The (100) surface of RbMgSb (space group P4/nmm) (12.1 Å film) was studied in TM (remark: doubtful: it includes the strain energy of another functional's geometry), where its surface energy equals 0.50 J/m². Within HISS, the (10-11) surface of rhombohedral CrInO3 (space group #148) (thickness t = 8.6 Å) (remark: doubtful: it includes the strain energy of another functional's geometry) is found to have a surface energy of 2.40 J/m². Within r2SCAN+SOC, the (110) surface of tetragonal Li4O5U (space group #87) (thickness t = 9.5 Å) (remark: doubtful: it includes the strain energy of another functional's geometry) is found to have a surface energy of 0.59 J/m². The (110) surface of orthorhombic LuS3Y (space group #63) (thickness t = 10.7 Å) was studied in PET-MAD-S 1.6 (machine-learned potential), where its surface energy equals 1.09 J/m².